Compound; Symmetry; Case; observed; Functional; Remark; Result
SeZn; P6_3/mmc; -; -; PET-OMAD-S (machine-learned potential); -; total energy per atom referenced to the zinc-blende (B3) structure 272.9 meV/atom
GeRuV; P-6m2; -; -; PET-MAD-S 1.6 (machine-learned potential); -; volume per atom 14.0 A^3/atom
AlAs3Ga3P; Pmm2; uniaxial strain ε = +1.5% along [010]; -; r²SCAN; -; "frequency of the lowest Γ-point optical mode (negative values denote imaginary frequencies) 73.45 cm-1; average electronic part of the relative permittivity 10.22; zero-frequency electronic refractive index (directional average) 3.197"
wurtzite CdSe; P63mc; +1.6% biaxial strain in the (11-20) plane; "unstrained CdSe (hexagonal, P63mc): density = 5.655 g/cm³ (single crystal, 298 K); unstrained CdSe (hexagonal, point group 6mm, P63mc): a = 4.3 Å (single crystal)"; r²SCAN; -; "unit-cell edge length a 4.377 Å; lattice parameter c 7.198 Å; ρ 5.413 g cm⁻³; mean NN distance 2.667 Å; d_min(Cd–first shell) 2.667 Å; maximum distance from Cd to its first-shell neighbors 2.681 Å"
SrGaP; P4/nmm; on the lattice of SrSnP; -; r²SCAN; -; N(E) within ~0.2 eV of EF 0.166 states/eV per atom
half-Heusler BiHfIr; F-43m; -; -; N12; -; volume per atom 21.6 A^3/atom
SSeSi; Ima2; +2% biaxial strain parallel to (010), zero out-of-plane strain; -; HSE06+D3; without LO-TO splitting; ω_max(Γ) 591 cm-1
InKSe4TaTl; I222; -; -; N12; -; "arithmetic mean of the Voigt and Reuss shear moduli 7.90 GPa; E_VRH 20.67 GPa; ω_max(Γ) of the simulation cell 273.9 cm-1; formation energy referenced to the I-42m phases of KTl2TaSe4 and KIn2TaSe4 -1.001 meV/atom; VRH Poisson's ratio 0.308; longitudinal sound velocity vl (polycrystalline) 2.231 km s⁻¹"